First-principles data

Q: What does r2SCAN+rVV10 give for triclinic Ca₂Bi₁₀O₁₇ (No. 1)?
A: The bulk modulus is 41 GPa.

Task: estimate the r2SCAN meta-GGA result for trigonal Pt₈Ag (No. 162).
Answer: mass density 19.94 g cm⁻³, E_compound − E_competing phases 36 meV/atom, energy of cohesion 5.35 eV/atom and density of states at the Fermi energy 1.44 per eV per atom

Task: estimate the r2SCAN meta-GGA result for the tetragonal Ba₂MnZn₂As₂O₂ (001) surface (No. 139).
Answer: surface energy 0.8 J/m²

Task: estimate the DD-RSH-CAM with spin-orbit coupling result for orthorhombic calcium hafnate.
Answer: calculated excess of the smallest direct bandgap over the fundamental bandgap at the DD-RSH-CAM level 0.00 eV

Task: estimate the r2SCAN meta-GGA result for the tetragonal Ti₃Ge (110) surface (No. 82).
Answer: surface energy 1.8 J/m²

Task: estimate the r2SCAN meta-GGA result for the CuAu-I InAlAs₂ (110) surface.
Answer: surface energy 0.9 J/m²

Task: estimate the r2SCAN meta-GGA result for the rhombohedral Ga₂Hf₅N₃ (10-11) surface (No. 166).
Answer: surface energy 1.9 J/m²

Q: What does r2SCAN meta-GGA give for rhombohedral Ni₆ZnGa₈ (No. 148)?
A: The shear elastic modulus is 74 GPa and the E is 189 GPa.

Task: estimate the the study of a defect (r2SCAN, against HSE06's band edges) result for a Pt dopant on a Sc site (Pt_Sc) in cubic La₃Sc₅O₁₂ (No. 230).
Answer: defect formation energy at mid-gap under the most favorable growth conditions 1.41 eV

Task: estimate the a fit to the RPA's screening (on r2SCAN's bands) result for monoclinic SrGe₃S₄ (No. 6).
Answer: inverse screening radius 1.25 Å⁻¹

Q: What does DD-r2SCANH with spin-orbit coupling give for rhombohedral CdInPSe (No. 160)?
A: The calculated Eg is 1.5 eV.

Task: estimate the r2SCAN meta-GGA result for the (11-20) surface of SrMg17Zn18Se18S18 (P3m1).
Answer: surface energy 0.5 J/m²

Q: What does r2SCAN+rVV10 give for trigonal SrAg₂Se₂ (No. 164)?
A: The magnetic moment per atom is 0.0 μ_B/atom.

Task: estimate the r2SCAN meta-GGA result for clinosafflorite (cobalt diarsenide).
Answer: magnetic moment per atom 0.0 μ_B/atom

Q: What does the study of doping limits (r2SCAN, against HSE06's band edges) give for CuAu-I ordered InGaAs₂?
A: The EC − EF at the n-type doping limit is -0.91 eV, the p-type doping limit relative to the valence band maximum is -0.66 eV and the minimum of the electron and hole doping limits is -0.91 eV.

Q: What does G0W0@r2SCAN (with r2SCAN's spin-orbit coupling added) give for rhombohedral GaSiTe (No. 166)?
A: The calculated min. direct gap (G0W0, incl. SOC) is 1.84 eV and the calculated energy of the minimum direct gap above Eg in G₀W₀ with SO coupling is 0.45 eV.

Task: estimate the r2SCAN+rVV10 result for orthorhombic Ga₂V₃O₈ (No. 64).
Answer: largest atomic magnetic moment 1.23 Bohr magnetons, μ_0M_s 0.00 T and energy of the lowest non-ferromagnetic order relative to the ferromagnetic state -32 meV per magnetic atom

In the lab, LaSe (Fm-3m) shows a formation enthalpy of -405 kJ/mol (cubic, 298 K).
Task: estimate the DFT (PBEsol) result for NaCl-type lanthanum monoselenide.
Answer: ΔHf -2.0 eV/atom

Q: What does vdW-DF-cx give for orthorhombic NbTe₅ (No. 63)?
A: The magnetic moment per atom is 0.0 μ_B/atom.

Task: estimate the r2SCAN+rVV10, against HSE06's band edges result for a P dopant on a Te site (P_Te) in tetragonal CdBe₄Te₅ (No. 119).
Answer: defect acceptor level above the valence band edge 0.21 eV and depth ΔE of the deepest defect level from the closer of Ec and Ev 0.21 eV

Task: estimate the r2SCAN meta-GGA result for the tetragonal NdMn₄Al₈ (100) surface (No. 139) (remark: on the Al side of (100), next to Mn).
Answer: dissociation barrier of adsorbed NH₃ (r2SCAN) 1.12 eV, DFT-r2SCAN reaction barrier for NH₃ dissociation starting from the free molecule and clean surface 0.17 eV and r²SCAN transition state energy for dissociative chemisorption of NH₃ 0.166 eV

Task: estimate the r2SCAN+D4 result for rhombohedral BiGeTe₃ (No. 148).
Answer: bulk modulus 21 GPa

Q: What does r2SCAN meta-GGA give for the (112) surface of Mg4In2N (I41/amd)?
A: The surface energy is 0.9 J/m².

Task: estimate the G0W0 with spin-orbit coupling result for monoclinic InGa₇Se₂₀ (No. 8).
Answer: calculated Eg 1.8 eV